First-principles data

At the PBEsol level, RbBrF₂ (space group P6₃/mmc) shows a ΔEf of -1.8 eV atom⁻¹.

At the HISS level, Ag4NiAu (space group P4/mmm) shows a calculated bandgap of 0.0 eV.

At the LDA level, Rb2H2S (space group C2/c) shows a ΔEf of -0.8 eV atom⁻¹.

At the HSE06 level, Ti₂CoAl intermetallic (space group F-43m) (remark: doubtful) shows a magnetization M of 0.5 Bohr magnetons per atom.

At the HSE03+SOC level, BaSr intermetallic (space group P-3m1) shows an electronic DOS in a window of about ±0.2 eV centered on the Fermi energy of 1.379 states/eV per atom and a mean Fermi speed of 2.065 10⁵ m/s.

According to HSE06, lutetium yttrium bismuth oxide (Lu₂YBiO₆) (space group R3) (remark: doubtful: it includes the strain energy of another functional's geometry) has a ΔEf of -3.0 eV atom⁻¹.

At the MACE-MPA-0 (machine-learned potential) level, ScHfC2 (space group P63/mmc) (remark: without LO-TO splitting) shows a highest-frequency Γ mode without LO–TO splitting of 624 cm-1.

According to HISS, hafnium ruthenium copper silicide (HfRuCuSi₂) (space group I-4m2) (biaxial ε∥ = +2.25%, (001) plane) (remark: without LO-TO splitting) has a highest-frequency Γ mode without LO–TO splitting of 545 cm-1.